DFT results

Formula; Space group; Functional; Electron mobility at 900 K (AMSET) [cm²/Vs]; Maximum n-type power factor at 900 K (AMSET) [μW/(cm K²)]; S (AMSET, ne = 10¹⁹ cm⁻³, T = 900 K) [μV/K]; zT_max (n-type, 900 K, assumed κ_lat); μe (AMSET, 900 K, second-best axis) [cm²/Vs]; Inverse electron lifetime due to polar phonons in the impurity-free crystal at 900 K [per ps]
GaLa3O6; Cmc21; AMSET without the carriers' screening of phonons (r2SCAN's bands fitted to HSE06's, with spin-orbit coupling); 3; 1.0; -339; 0.09; 3; 658.9
Zn4KP3; R-3m; AMSET without the carriers' screening of phonons (r2SCAN's bands fitted to HSE06's, with spin-orbit coupling); 13; 27.0; -496; 1.31; 19; 319.7